formula, space group, case, theory, remark, result
Ba₆Cl₂P₃, "C2/m, No. 12", -, r²SCAN+rVV10, -, volume 38.1 Å³/atom
MnV₅W₄, "P4/mmm, No. 123", -, r²SCAN + spin-orbit coupling, -, magnetic anisotropy constant -0.36 MJ/m³; magnetic anisotropy energy -0.11 meV per magnetic atom
CaCuRhO4, C2/c, -, r²SCAN+U, -, site moments (Cu) 0.64 μB; site moments (Rh) 0.50 μB
Al₂AuBr₈Cs, "R3̄, No. 148", gold-197 Mössbauer spectra, r²SCAN+rVV10, -, quadrupole splitting (Au) -0.18 mm/s; field gradient Vzz (Au) -1.66 ×10²¹ V/m²; field gradient's asymmetry (Au) 0.00
VFe2Pd6, C2/m, -, r²SCAN + spin-orbit coupling, -, "orbital moments (spins along b, V) 0.014 μB; orbital moments (spins along b, Fe) 0.058 μB; orbital moments (spins along [0.61 0 1], V) -0.004 μB; orbital moments (spins along [0.61 0 1], Fe) 0.058 μB"
BiS₃Sb₃Te₃, "Cm, No. 8", hole transport, r²SCAN + spin-orbit coupling, "The undoped crystal's own electrons and holes change the coefficient by 10 μV/K or more up to 10¹⁸ per cm³ at 300 K, up to 10¹⁹ at 600 K and up to 10¹⁹ at 900 K, and the second set's often at heavier doping and lower temperature too. Those values hang on the gap, and on giving electrons and holes the same relaxation time. r2SCAN usually makes a gap too narrow. HSE06 gives these bands a gap of 0.27 eV", Seebeck coefficient at 600 K (doping 1e+21 per cm³) 73 μV/K
YRu2, Fd-3m, -, DFT-r2SCAN, -, Curie Weiss temperature 35 K
Li₅NaSn₄, "R3m, No. 160", hole transport, r²SCAN + spin-orbit coupling, "The undoped crystal's own electrons and holes change the coefficient by 10 μV/K or more up to 10²¹ per cm³ at 300 K, up to 10²¹ at 600 K and up to 10²¹ at 900 K, and the second set's often at heavier doping and lower temperature too. Those values, of which some even have their sign reversed, hang on the overlap, and on giving electrons and holes the same relaxation time. r2SCAN can close a real gap. HSE06 gives these bands no gap", Seebeck coefficient at 300 K (doping 1e+21 per cm³) -9 μV/K
Cu₂Pd₃V, "P4/mmm, No. 123", -, DFT-r2SCAN, -, Neel temperature 142 K; mean field temperature 200 K; Curie Weiss temperature -149 K; magnon bandwidth 223 meV; fastest magnon speed 59 km/s
Cu₂MgSe₄Si, "I4̄2m, No. 121", hole transport, HSE06 + spin-orbit coupling, -, Seebeck coefficient at 600 K (doping 1e+18 per cm³) 649 μV/K; Seebeck coefficient at 600 K (doping 1e+19 per cm³) 452 μV/K; Seebeck coefficient at 600 K (doping 1e+20 per cm³) 266 μV/K; Seebeck coefficient at 600 K (doping 1e+21 per cm³) 130 μV/K
Ba3Ag2Au, Cmmm, 197Au Mössbauer spectrum, DFT-r2SCAN, -, quadrupole splitting (Au) 0.06 mm/s
non-crystalline As₁₄Te₈₆, -, -, r²SCAN+rVV10, -, density 5.522 g/cm³; mean bond length 2.752 Å